1. subsurface interstitial F under the Pt(111) surface, 2.1 F atoms/nm², most stable site up to 2.15 Å deep: RPBE on rescaled rev-vdW-DF2 geometries (remark: the same calculation in rev-vdW-DF2 missed its lab check on pure metals; metastable, as a structure with a displaced host atom lies lower) E$_{abs}$ of F (gas ref. HF − 0.5 H$_{2}$, exothermic negative) 4.85 eV, energy relative to adsorbed F 3.96 eV
2. amorphous InGaZnO4 of low density (5.24 g/cm³), O atom (of a hydroxyl; neighbours Zn at 2.01 Å (which has 4 O), In at 2.26 Å (6 O), In at 2.29 Å (3 O); H at 0.972 Å; 0.97 Å from the defect) at interstitial H (charge -1; as a hydroxyl; nearest metals Zn at 2.4 Å, Ga at 2.6 Å, In at 2.6 Å, In at 2.7 Å and Ga at 2.9 Å): LAK on r²SCAN geometries (remark: such values missed their lab check; a learned potential made the glass; metals trap two of the electrons, and in HSE06 such forms are almost never as stable as charge +1) ¹⁷O C_Q -6.51 MHz, asymmetry parameter η of the electric field gradient tensor 0.39
3. dissociation of an isolated GeBrI molecule into GeI and Br⁻ upon capture of a free electron: ωB97M-V//ωB97X-D3(BJ) (remark: not checked against measurements) thermochemical threshold at 0 K 0.04 eV
4. the gas-phase reaction MoMe6 + NH3 → MoMe5(NH2) + CH4: ωB97M-V//PBE0-D3(BJ) (remark: not checked against measurements; the barrier from the reactants' complex may be much higher) one-step barrier height in enthalpy at 298 K with respect to the free reactants 74.6 kJ/mol, activation Gibbs energy ΔG‡ at 298 K and 1 bar for a single step, with separated reactants as the zero of energy 124 kJ/mol, activation Gibbs energy ΔG‡ at 500 K and 1 bar for a single step, with separated reactants as the zero of energy 157 kJ/mol, activation Gibbs energy ΔG‡ at 700 K and 1 bar for a single step, with separated reactants as the zero of energy 188 kJ/mol
5. β-Si3N4(0001) with 6.0 Cl and 6.0 NH per nm², reaction Mo(CO)6 → Mo(CO)5* + CO, 1.50 nm² cell: ωB97M-V//r²SCAN+rVV10 (remark: not checked against measurements) reaction energy to the adsorbed products, relative to the separated reactants 0.63 eV, net reaction energy with reactants and products at infinite separation 0.77 eV, desorption energy of the gaseous by-product 0.15 eV
6. two-atom system of uncharged Mg and Al in free space, lowest electronic state found, relative to the separate atoms: scalar-relativistic MP2 (remark: not checked against measurements) potential energy of interaction with the atoms 0.1 Å apart 11599.1 eV, potential energy of interaction with the atoms 0.125 Å apart 8147.2 eV, potential energy of interaction with the atoms 0.15 Å apart 6021.4 eV, potential energy of interaction with the atoms 0.2 Å apart 3581.7 eV, potential energy of interaction with the atoms 0.25 Å apart 2264.5 eV, potential energy of interaction with the atoms 0.3 Å apart 1500.4 eV
7. Si(GeH$_{3}$)(OH)$_{2}$-GeH$_{3}$ + H$_{2}$O$_{2}$ reaction in water (Si–Ge bond oxidation, cluster model of SiGe), 3 further explicit waters, etchant at 1 mol/L, multistep oxidation: PBE0-D3(BJ)/SMD//B3LYP-D4 (remark: this method missed its lab check; ωB97M-V's barriers for Ge and SiGe are far above those from measured etch rates) overall free-energy barrier ΔG‡ (25 °C, largest climb from the reactants or any earlier minimum) 82.2 kJ/mol, base-10 logarithm of the per-bond Eyring rate in s⁻¹ at 25 °C and an etchant concentration of 1 mol L⁻¹ -1.6
8. interstitial H near the a-HfO$_{2}$/a-In$_{3}$GaZn$_{2}$O$_{8}$ interface, 6.2 Å into the amorphous HfO2 from interface 2, bonded to 1 O at charge +1, bonded to 3 Hf at charge -1: TASK (remark: one site in one model; a metastable level in HSE06; the H stays a proton, with its electrons on the stack's own atoms; a charge may be bound only by the small cell; the same calculation in HSE06 missed its lab check) ε(0/-1) − E$_{VBM}$, a-In$_{3}$GaZn$_{2}$O$_{8}$ 1.05 eV
9. GaS monolayer on a polar single-layer CuInP$_{2}$S$_{6}$ substrate, √3×√3 on 1×1 cells, rotated by 30°, the polar layer strained to fit, as the polar layer's dipole switches from away from GaS to toward it: rev-vdW-DF2 (remark: not checked against measurements) ΔE/A -1.51 meV/Å^2, change in the electrostatic potential step ΔV (vacuum above minus vacuum below) 0.903 V, change in the interlayer electrostatic potential offset (mean over GaS atoms minus mean over polar-layer atoms) 0.491 V
10. a-Al$_{2}$O$_{3}$ with surface OH (rearranged structure) after OH → Br exchange at 0.9 sites/nm², 1.11 nm² cell: r²SCAN+rVV10 (remark: from a provisional projection; one patch of a glass that a learned potential made) mean ICOHP in the starting surface of the aluminum–oxygen back bonds that remain intact, surface Al subsequently bonded to 1 added Br -5.72 eV, ICOHP_avg,after of retained Al–O back bonds for surface Al coordinated by 1 added Br -5.79 eV
11. CoCp(CO)2 adsorbed on bare Ni(111), coverage 1.20 per nm², intact: r²SCAN+rVV10 d$_{min}$(Co_ads-Ni_surf) 2.44 Å, d$_{min}$(C_ads-Ni_surf) 1.92 Å, d$_{min}$(O_ads-Ni_surf) 2.06 Å, largest change in Co-C bond length on adsorption 0.148 Å, largest change in C-O bond length on adsorption 0.082 Å, largest adsorption-induced change in C-C bond length -0.017 Å
12. amorphous HfO$_{2}$ surface with an OH density of 6.7 nm⁻², reaction O-H* + Hf(NMe2)4 → O-Hf(NMe2)3* + HNMe2 (Hf(NMe2)4 = tetrakis(dimethylamido)hafnium) at a full inhibitor layer of pyrrole (bound by pyrrole + OH* → C4H4N* + H2O; 3.3 per nm²), less one molecule per cell,, 1.19 nm² cell: rev-vdW-DF2//r²SCAN+rVV10 (remark: not checked against measurements; one patch of a glass that a learned potential made; the top may be a constrained point on the way into the layer) transition-state energy referenced to the reactants at infinite separation -0.74 eV, inhibitor-induced shift in transition-state energy (inhibited minus uninhibited surface, each at its best site) 0.93 eV
13. amorphous indium gallium zinc oxide with an atomic ratio of In:Ga:Zn = 2:2:1, O atom (bonded to 2 In and 1 Zn at 1.91 to 2.07 Å), defect-free, quenched sample 5: HSE06 on r²SCAN geometries (remark: such values missed their lab check; a learned potential made the glass; the sign means little, as η is near 1) ¹⁷O C_Q 4.28 MHz
14. Cl interstitial in 2:3:1 (In:Ga:Zn) amorphous In-Ga-Zn oxide, at a site where it rests at charge -1 as a chloride ion, with Cl bonded to In at 2.62 Å, Ga at 2.66 Å, In at 2.69 Å, In at 2.72 Å, Fermi level at the conduction band minimum, against ½Cl2: HSE06 (remark: a learned potential made the glass; not checked against measurements; one site in one model) formation energy at charge -1 -0.95 eV
15. EtSH adsorbed on Si0.5Ge0.5(100)-(2×1), with one H on each dimer atom, coverage 0.82 per nm², intact: HSE06-D3//r²SCAN+rVV10 (remark: not checked against measurements; one random arrangement of the alloy) adsorption energy (negative if bound) -0.38 eV
16. C in place of one Si atom 2.5 Å below the Si-terminated tetragonal WSi2(112) surface: r²SCAN+rVV10 on rescaled rev-vdW-DF2 geometries (remark: the same calculation in rev-vdW-DF2 missed its lab check on pure metals) substitution energy of C for Si (C referenced to gas-phase CH$_{4}$ minus 2 H$_{2}$, Si to solid Si) 3.69 eV, E$_{segr}$ from a like site at 4.4 Å depth to this site (negative if exothermic) -1.21 eV
17. TaC (tantalum carbide) (Fm$\bar{3}$m), neutral vacancy on the C sublattice (V$_{C}$): PBEsol on r²SCAN geometries (remark: not checked against measurements) E$_{f}$ (diamond reference) 0.43 eV
18. AlAs (aluminum arsenide), Si-for-As substitution (Si$_{As}$): HSE06 (remark: not checked against measurements) charge-state transition level (0/-1) referenced to the VBM 0.69 eV, charge-state transition level (0/-1) under the CBM 1.40 eV
19. Cu (copper) (Fm$\bar{3}$m), Ti-P complex formed by replacing two Cu atoms with one Ti and one P, 108-site supercell, 3.57 Å apart, on lattice sites 3.57 Å apart, sharing 4 host neighbours: r2SCAN closest P-Cu contact 2.51 Å, displacement of P from the ideal lattice site 0.03 Å
20. two-atom system of uncharged Xe and Au in free space, lowest electronic state found, classical scattering by the repulsive part of the potential, Au striking Xe at rest, by laboratory energy: scalar-relativistic r²SCAN (remark: not checked against measurements) S$_{n}$(E = 250 eV) 708 eV Å², S$_{n}$(E = 750 eV) 1410 eV Å², S$_{n}$(E = 2500 eV) 2760 eV Å², S$_{n}$(E = 7501 eV) 4620 eV Å²
21. two-atom system of uncharged B and Co in free space, lowest electronic state found, classical scattering by the repulsive part of the potential, by centre-of-mass energy: scalar-relativistic r²SCAN (remark: not checked against measurements) diffusion cross-section Q⁽¹⁾ at E = 100 eV 1.70 Å², diffusion cross-section Q⁽¹⁾ at E = 300 eV 0.981 Å², diffusion cross-section Q⁽¹⁾ at E = 1000 eV 0.436 Å², diffusion cross-section Q⁽¹⁾ at E = 3000 eV 0.176 Å²
22. the aqueous cleavage of the Si-O bond of Si(OSiH3)2(SiH3)-OSiH3 (a cluster model of silicon's native oxide) by HF, 3 further explicit waters, etchant at 1 mol/L, associative path: ωB97M-V/SMD//B3LYP-D4 (remark: this method missed its lab check) overall free-energy barrier ΔG‡ (25 °C, largest climb from the reactants or any earlier minimum) 57.9 kJ/mol, base-10 logarithm of the per-bond Eyring rate in s⁻¹ at 25 °C and an etchant concentration of 1 mol L⁻¹ 2.7, log k$_{2}$ (Eyring, per bond, k$_{2}$ in M⁻¹ s⁻¹, 25 °C, infinite dilution) 2.7
23. methyl-terminated OSG (SiCOH) with Me/Si ≈ 0.67 (Si$_{27}$C$_{18}$O$_{45}$H$_{54}$ cell), reaction Si-O + HBr → Si-Br + H-O of one molecule with one Si-O bond, lowest found in a search over such bonds: r²SCAN+rVV10 (remark: barely checked against measurements; the glass is a bond-switching model; probably about 0.2 eV too low, to judge by coupled cluster on molecules) transition-state energy relative to the gas-phase molecule and pristine glass 0.72 eV
24. the aqueous half-reaction [MoCl3(OH)(H2O)2] + e⁻ ⇌ [MoCl3(OH)(H2O)2]⁻: PBE0-D3(BJ)/SMD//B3LYP-D4 with 12 explicit outer waters (remark: the method's mean absolute error on like measurements is 0.19 V) standard reduction potential on the SHE scale 0.23 V
25. reaction Co(iPr-dad)2(g) + SiH3CH3(g) → CoSi(s) + 2 CH3CH(CH3)NCCHNC(CH3)CH3(g) + 1/2 C2H4(g) + 4 H2(g), iPr-dad: 1,4-diisopropyl-1,4-diazabutadiene: ωB97M-V with measured sublimation enthalpies and rev-vdW-DF2's formation energy of the solid (remark: this method missed its lab check) reaction enthalpy ΔH at T = 298 K 3.09 eV
26. Au7 Rb3 (Cmmm), r2SCAN structure, axes a < c < b: HSE06 + Boltzmann transport with a constant relaxation time (remark: the same calculation in r2SCAN missed its lab check on Hall coefficients for a constant mean free path; a component's sign depends on the scattering that is assumed; so anisotropic that a polycrystal's value can lie far from the mean) weak-field ordinary Hall coefficient at 295 K with the magnetic field along the a axis -0.441 ×10⁻¹⁰ m³/C, ordinary low-field Hall coefficient R$_{H}$ for B ∥ b at 295 K (negative for electrons) -0.302 ×10⁻¹⁰ m³/C, ordinary weak-field Hall coefficient at 295 K with the field along the c axis (negative for electron-like carriers) 5.71 ×10⁻¹⁰ m³/C, orientationally averaged weak-field ordinary Hall coefficient at 295 K 1.66 ×10⁻¹⁰ m³/C
27. SiMe2(NMe2)2 adsorbed on fluorinated β-Ga2O3(010), with 2.9 terminal F and 8.7 bridging F per nm², coverage 0.73 per nm², intact: r²SCAN+rVV10 (remark: the surface is metastable, as it has a lower form) d$_{min}$(N_ads-Ga_surf) 2.06 Å, largest change in Si-N bond length on adsorption 0.178 Å, largest change in C-N bond length on adsorption 0.063 Å, largest change in Si-C bond length on adsorption 0.021 Å
28. WS$_{2}$/MoS$_{2}$/WS$_{2}$ trilayer with AbA BcB CaC stacking (bottom to top), sites lettered from the bottom, anions in capitals, strained to a common lattice: LDA (remark: not checked against measurements; the LDA lacks long-range dispersion) interlayer adhesion energy per interface 12.47 meV/Å^2
29. gas-phase dissociative ionization e⁻ + IrMeCl2 → IrCl2 + CH3⁺ + 2 e⁻: PBE0-D3(BJ)//ωB97X-D3(BJ) (remark: not checked against measurements) thermochemical threshold at 0 K 12.37 eV
30. S substituting for Si at the coincidence interface of tetragonal MoSi2(110) with bcc Ta(110), most stable site, one solute atom per 1.06 nm², matched at 3:7 surface cells, rotated by 24.7°, Ta strained by 1.4% and -3.1%: r2SCAN (remark: an idealized interface, with no sites tried inside the Ta) nearest Mo neighbour distance from the S solute 2.51 Å, nearest Ta neighbour distance from the S solute 2.53 Å, nearest Si neighbour distance from the S solute 2.54 Å, Bader partial charge of the S impurity atom -1.06 e, V$_{Vor}$(S solute) 14.0 Å^3
31. amorphous indium-gallium oxide (1:1 In:Ga), Ga atom (bonded to 4 O at 1.84 to 1.90 Å) (the higher in coupling of 2 such), defect-free, quenched sample 1: LAK on r²SCAN geometries (remark: such values missed their lab check; a learned potential made the glass) nuclear quadrupole coupling constant C_Q of ⁷¹Ga -8.3 MHz
32. V_O in a-In-Ga-Zn-O (In:Ga:Zn = 2:1:2): DD-PBE0 (remark: a learned potential made the glass; not checked against measurements) inter-sample standard deviation of the long-range activation barrier for migration from the deepest site, charge state +2 0.12 eV